Calculated properties

## orthorhombic Sn₂In₃Au₃ (Pmm2, #25), (110) face, film thickness 9.5 Å
PBEsol results
surface energy: 0.5 J m-2

## CsCl-type CsH (Pm-3m), (110) surface, 13.1 Å film
r2SCAN results
surface energy: 0.2 J m-2

## tetragonal ZnAg₂La₃ (P4/mmm, #123), (110) face, film thickness 10.6 Å
vdW-DF2 results
remark: doubtful: it includes the strain energy of another functional's geometry
surface energy: 0.7 J m-2

## monoclinic GaZnAg₃Mg (P2₁/m, #11), (001) face, film thickness 8.9 Å
r2SCAN results
surface energy: 0.7 J m-2

## MgSnPAs (Cc), (010) surface, 8.5 Å film
r2SCAN results
surface energy: 0.7 J m-2

## SrAu2SiSe4 (I222), (100) surface, 16.4 Å film
PBEsol+D3 results
remark: doubtful: it includes the strain energy of another functional's geometry
surface energy: 0.8 J m-2

## monoclinic ZnMg₂N₂ (C2/m, #12), (100) face, film thickness 4.6 Å
rev-vdW-DF2 results
remark: doubtful: it includes the strain energy of another functional's geometry
surface energy: 1.6 J m-2

## trigonal Y₂CF₂ (P-3m1, #164), (11-20) face, film thickness 9.1 Å
r2SCAN results
surface energy: 1.6 J m-2

## Sc4BBrCl4 (C2/m), (010) surface, 7.1 Å film
HSEsol results
remark: doubtful: it includes the strain energy of another functional's geometry
surface energy: 1.0 J m-2

## tetragonal Ni₃Rh (I4/mmm, #139), (100) face, film thickness 5.3 Å
HSEsol results
remark: doubtful: it includes the strain energy of another functional's geometry
surface energy: 2.1 J m-2

## tetragonal IrCr (P4/mmm, #123), (101) face, film thickness 6.4 Å
PBEsol+SOC results
remark: doubtful
surface energy: 2.8 J m-2

## tetragonal V₈N (P4₂/mnm, #136), (100) face, film thickness 17.2 Å
SevenNet-l3i5 (machine-learned potential) results
surface energy: 2.5 J m-2

## hexagonal Al₃PdZr₂ (P6₃/mmc, #194), (10-10) face, film thickness 13.9 Å
GAM results
remark: doubtful: it includes the strain energy of another functional's geometry
surface energy: 2.3 J m-2

## Ti4Fe (I4/m), (101) surface, 11.0 Å film
LDA results
remark: doubtful: it includes the strain energy of another functional's geometry
surface energy: 2.5 J m-2

## hexagonal PbAgLa (P6₃mc, #186), (11-20) face, film thickness 7.3 Å
r2SCAN results
surface energy: 1.0 J m-2

## tetragonal TaCaGe (P4/nmm, #129), (101) face, film thickness 14.3 Å
PET-OMat-S (machine-learned potential) results
surface energy: 1.4 J m-2

## orthorhombic ordered Mg₀.₆Zn₀.₄ (Immm, #71), (100) face, film thickness 6.6 Å
r2SCAN+D3(BJ) results
surface energy: 1.1 J m-2

## Au5Cu4Ga2 (C2/m), (100) surface, 8.6 Å film
PBEsol results
surface energy: 1.3 J m-2

## tetragonal Rh₂FeTi₃ (P4/mmm, #123), (110) face, film thickness 4.1 Å
rMS-RPBEl results
remark: doubtful: it includes the strain energy of another functional's geometry
surface energy: 2.1 J m-2

## orthorhombic indium tantalate (Cmmm, #65), (100) face, film thickness 6.8 Å
MACE-MPA-0 (machine-learned potential) results
surface energy: 1.5 J m-2

## orthorhombic NiLa₅Te₂ (Pbam, #55), (010) face, film thickness 6.3 Å
PET-OMat-S (machine-learned potential) results
surface energy: 0.6 J m-2

## CsAcS2 (R3m), (11-20) surface, 6.6 Å film
r2SCAN+rVV10 results
surface energy: 0.7 J m-2

## tetragonal SnRuCa (P4/nmm, #129), (100) face, film thickness 9.0 Å
HISS results
remark: doubtful: it includes the strain energy of another functional's geometry
surface energy: 1.3 J m-2

## rhombohedral CaLi₄Sb₂ (R-3m, #166), (11-20) face, film thickness 9.3 Å
PBEsol results
surface energy: 0.6 J m-2